Q: What does SCAN give for a sheet of InGaSeTe (+1.2% biaxial strain in its plane) (remark: doubtful)?
A: The ionization potential is 5.23 eV.

Task: estimate the r2SCAN+rVV10 result for tetragonal ScAs2S4I in P4/mmm (with the lattice vectors of ScSb2S4I).
Answer: density of states within about 0.2 eV of the Fermi level 0.567 states/eV per atom

Task: estimate the r2SCAN meta-GGA result for trigonal In5AlP4As2 in P3m1.
Answer: energy of formation -0.41 eV per atom

Task: estimate the DFT-LDA result for orthorhombic Re3MoO12 in Cmmm.
Answer: density 6.642 g/cm³, mean distance to the nearest neighbour 1.868 Å, lattice constant a 7.509 Å, lattice constant b 15.03 Å, lattice constant c 3.751 Å and mean distance from the Re site to its 6 nearest neighbours 1.873 Å

Task: estimate the r2SCAN+rVV10 result for monoclinic Ge4SSe2Te in Pm (+1.5% uniaxial strain parallel to [100]).
Answer: lattice constant a 4.638 Å, lattice constant b 3.830 Å, lattice constant c 11.01 Å, density 5.161 g/cm³, mean distance to the nearest neighbour 2.526 Å and shortest distance from Se to its first shell of neighbours 2.554 Å

Task: estimate the HSEsol result for a sheet of Sn4S5Se3 (+1% uniaxial strain in its plane, at right angles to a shortest lattice vector) (remark: doubtful).
Answer: electron affinity 4.96 eV

Task: estimate the DFT (PBEsol) result for tetragonal LiInSe2 in P-4m2.
Answer: lowest optical phonon at the zone centre (negative if imaginary) 59.04 cm⁻¹

Q: What does DFT (PBE) give for tetragonal Ba2ZrTiO6 in P4/mmm (biaxial ε_∥ = +1%, (001) plane)?
A: The volume is 14.3 Å³ per atom.

Q: What does DFT (PBEsol) give for RuNiSi4 in R-3m (at 3 GPa)?
A: The lattice constant a is 3.841 Å, the lattice constant c is 19.34 Å, the density is 5.487 g/cm³, the mean distance to the nearest neighbour is 2.341 Å, the shortest distance from Ru to its first shell of neighbours is 2.397 Å and the longest distance from Ru to its first shell of neighbours is 2.438 Å.

Task: estimate the PET-OMat-S (machine-learned potential) result for trigonal BiGa2N3 in P3m1 (remark: without LO-TO splitting).
Answer: top optical phonon 655 cm⁻¹

When HfO2 (phase not stated) is measured, the band gap is 5.65 eV (300 K).
Task: estimate the PW91 result for c-HfO2.
Answer: computed band gap 3.85 eV

Task: estimate the MACE-MPA-0 (machine-learned potential) result for SnSi7 in Amm2.
Answer: volume 22.2 Å³ per atom

Task: estimate the revPBE result for α-Ti3AlC2.
Answer: volume 13.0 Å³ per atom

Q: What does DFT (PBEsol) give for Ta2NbN3 in P-62m?
A: The volume is 11.2 Å³ per atom.

Task: estimate the DFT-LDA result for monoclinic ordered Si0.5Ge2.5N4 in Pm (biaxial ε_∥ = +0.75%, (010) plane).
Answer: mean electron mass 0.31 electron masses

Q: What does PBE+D3(BJ) give for In3Al4P3As4 in R3m (at 3 GPa)?
A: The computed smallest direct gap is 1.170 eV.